First-principles data

Q: What does HSE06 give for Cs3RbAu4 [Pm-3m]?
A: The calculated band gap is 2.11 eV.

Q: What does r2SCAN give for TiTaCr4 [F-43m, #216]?
A: The net spin moment is 0.00 μB/atom.

Q: What does HSE06 give for graphane (CH) [P-3m1, #164]?
A: The calculated minimum vertical gap between the valence and conduction bands is 4.50 eV.

Task: estimate the r2SCAN result for Hf3V7MnAl [P3m1, #156].
Answer: V/N 16.2 Å³/atom

Task: estimate the G0W0 from r²SCAN (with r²SCAN's spin-orbit coupling added) result for 2H-tungsten(IV) selenide.
Answer: calculated smallest direct gap from G0W0 with spin-orbit coupling 1.71 eV and calculated minimum direct gap minus fundamental gap from G0W0 with spin-orbit coupling 0.32 eV

Task: estimate the r²SCAN+U result for Cu3O4 [P2_1, #4].
Answer: maximum local magnetic moment 0.61 Bohr magnetons, spontaneous magnetization 0.00 T and energy advantage of parallel spin alignment over the best alternative arrangement -36 meV per magnetic atom

Task: estimate the r2SCAN result for Ru3Pt3Ga [P4mm, #99].
Answer: formation enthalpy -0.20 eV/atom

Q: What does r²SCAN+U+rVV10 give for BiCoMn2O6 [P-3m1, #164]?
A: The ρ is 6.64 g/cm3, the E_compound − E_competing phases is 259 meV atom⁻¹ and the N(E_F) is 0.22 per eV per atom.